Simulation summary

SrCa2NSb in P4/mmm
functional: r2SCAN+D3(BJ)-ATM
average volume per atom: 24 A^3/atom

rhombohedral Ca4Ag2InGa in R-3m, rhombohedral
functional: PET-MAD-S 1.6 (machine-learned potential)
average volume per atom: 26 A^3/atom

monoclinic AgCuCdGeSe4 in C2, monoclinic
functional: DFT-r2SCAN
average volume per atom: 25 A^3/atom

Cd3Zn2Se3S2 in Cm
functional: PET-OMat-S (machine-learned potential)
average volume per atom: 26 A^3/atom

monoclinic Fe2Co5 in C2/m, monoclinic
functional: DFT-r2SCAN
remark: doubtful
average volume per atom: 11 A^3/atom

trigonal Co2NiCu in P3m1, trigonal
functional: DFT-PBEsol
average volume per atom: 11 A^3/atom

tetragonal PtAu3 in I4/mmm, tetragonal
functional: DFT-r2SCAN
average volume per atom: 17 A^3/atom

tetragonal PtPd4Ni4 in I4/mmm, tetragonal
functional: DFT-PBEsol
average volume per atom: 13 A^3/atom

Li5AgO4 in C2/m
functional: DFT-PBEsol
average volume per atom: 10 A^3/atom

orthorhombic Ir6Zn5Ge in Cmmm, orthorhombic
functional: DFT-PBEsol
average volume per atom: 13 A^3/atom

trigonal In6N3PAs2 in P31m, trigonal
functional: DFT-r2SCAN
average volume per atom: 21 A^3/atom

IrCo2Al4 in R-3m
functional: DFT-r2SCAN
average volume per atom: 13 A^3/atom

monoclinic KGaSe2 in C2/c, monoclinic
functional: DFT-HSE06
average volume per atom: 31 A^3/atom

Ni8Sn2Sb in Immm
functional: r2SCAN+rVV10
average volume per atom: 13 A^3/atom

orthorhombic Mg3HfZr2Ni3 in Amm2, orthorhombic
functional: DFT-PBEsol
average volume per atom: 17 A^3/atom

tetragonal NaAgGa2Se4 in I-4, tetragonal
functional: SOGGA
average volume per atom: 25 A^3/atom

orthorhombic Y3RhPd2InSn2 in Amm2, orthorhombic
functional: DFT-r2SCAN
average volume per atom: 21 A^3/atom

tetragonal MgZrSb in I4/mmm, tetragonal
functional: DFT-PBEsol
average volume per atom: 23 A^3/atom

L12 Pt3Al
functional: WC
average volume per atom: 15 A^3/atom

rhombohedral Al2Mo4W in R3m, rhombohedral
functional: r2SCAN+D3(BJ)
average volume per atom: 15 A^3/atom

orthorhombic Cs2Zn3Cd5P2As4 in Fmm2, orthorhombic
functional: SevenNet-l3i5 (machine-learned potential)
average volume per atom: 26 A^3/atom

VCr2Mn3 in P4/mmm
functional: SevenNet-l3i5 (machine-learned potential)
average volume per atom: 12 A^3/atom

monoclinic Mg2Zn4Se4TeS in Cm, monoclinic
functional: vdW-DF3-opt2
average volume per atom: 24 A^3/atom

tetragonal FePt2 in I4/mmm, tetragonal
functional: DFT-r2SCAN
average volume per atom: 14 A^3/atom